Computed values

At the LDA level, NaY2FeO6 [R-3] (+1.5% [0001] uniaxial strain) shows a m_e* of 1.54 m_e.
At the PBEsol level, Al2O3 [R-3] shows a m_e* of 0.39 m_e.
According to rev-vdW-DF2, InB5N6 [Cm] has a m_e* of 0.64 m_e.
At the PBE level, SnCdO2 [P4mm] (at 1.5 GPa) shows a m_e* of 0.35 m_e.
At the optB88-vdW level, CsAlSeTe [Fmmm] (-1.5% [010] uniaxial strain) shows a m_e* of 0.42 m_e.
At the PBEsol level, Pb6SeTe5 [C2/m] ((100) biaxial strain, ε = +1.2%) shows a m_e* of 0.13 m_e.
At the PBEsol level, a two-dimensional structure of Bi3SbTe6 (biaxially strained in plane by -1.5%) shows a m_e* of 0.09 m_e.
According to r²SCAN, GaAl3N4 [P-43m] (+5.4% shear strain between [001] and [110]) (remark: doubtful: the result may have an error that comes from the set-up or the analysis) has a m_e* of 0.41 m_e.
At the optB88-vdW level, LuYO3 [P3m1] (remark: doubtful) shows a m_e* of 0.50 m_e.
According to LDA, ScSb3Se4Te2 [R3m] (+1% [0001] uniaxial strain) (remark: doubtful: the gap is so narrow that the bands may be inverted) has a m_e* of 0.14 m_e.
At the r²SCAN+rVV10 level, Rb2NaAgTi2O6 [C2] shows a m_e* of 1.02 m_e.
According to GLLB-SC, GaB3N3P [Pmm2] (under 2 GPa pressure) (remark: doubtful) has a m_e* of 0.65 m_e.
According to rev-vdW-DF2, Ge4SSe3 [Pmc21] (-1% uniaxial strain along [100]) has a m_e* of 0.24 m_e.
At the LAK level, trigonal selenium [P3121] ((0001) biaxial strain, ε = +3%) shows a m_e* of 0.31 m_e.
According to PBE, pyrochlore silver tantalate [Fd-3m] ((110) biaxial strain, ε = -1.2%) has a m_e* of 0.42 m_e.
At the LDA level, GaAl2B2N5 [Cm] (+2% strain along [001], no Poisson relaxation) shows a m_e* of 0.41 m_e.